Calculated properties

| formula | symmetry | experiment | functional | result |
|---|---|---|---|---|
| K3TiCl7 | Cm | - | r2SCAN+rVV10 | mean Bader charge (K) 0.88 e; mean Bader charge (Ti) 2.12 e; mean Bader charge (Cl) -0.68 e |
| cubic SiO₂ | I4̄3m | SiO2 (amorphous): refractive index = 1.458 (fibre core); SiO2 (phase not stated): electronic permittivity = 2.3 (from n squared) | r2SCAN shifted to the HSE06 gap | refractive index at long wavelengths 1.37; electronic permittivity 1.89; refractive index at 589 nm 1.38; Abbe number 87; onset of direct absorption at 1 per μm 8.98 eV; calculated onset above band gap 1.49 eV |
| monoclinic La₄SiTe₂Se | P2/m | - | r2SCAN+rVV10 | field gradient Vzz (Si) 0.30 ×10²¹ V/m²; field gradient's asymmetry (Si) 0.59; field gradient Vzz (Se) -1.61 ×10²¹ V/m²; field gradient's asymmetry (Se) 0.06 |
| HfCoZn | Cmcm | - | r²SCAN | interband ε2 (0.5 eV) 41; interband ε2 (0.75 eV) 28; interband ε2 (1 eV) 27; interband ε2 (1.25 eV) 23; interband ε2 (1.5 eV) 21; interband ε2 (2 eV) 23 |